Computed values

SrTiO3(100) deposited on Ba2NF(10-14) by r2SCAN+rVV10 -> ideal work of separation 3.03 J/m², minimum distance across the interface d_min 1.83 Å, interface dipole 2.37 eV
Mg(0001)/RbTbSe2(10-14) contact, coincidence cell 2 by r2SCAN+rVV10 with HSE06 band edges (remark: this method failed a lab check: a barrier's change between two metals on one substrate; 4f levels left out) -> Schottky barrier Φ_n 0.533 eV, Schottky barrier Φ_p 2.01 eV